Within r2SCAN, CuGaSSe (P-4, no. 81) is found to have a directionally averaged hole effective mass (harmonic mean) of 0.377 m₀.
Within MS1, BeMg$_5$S$_3$Se$_3$ (P3m1, no. 156) is found to have a directionally averaged hole effective mass (harmonic mean) of 0.784 m₀.
CsNaO$_4$PTl (I-4, no. 82) was studied in LDA (remark: doubtful), where its directionally averaged hole effective mass (harmonic mean) equals 5.147 m₀.
Sn2ZnO3 (P21/m) was studied in LDA, where its directionally averaged hole effective mass (harmonic mean) equals 0.828 m₀.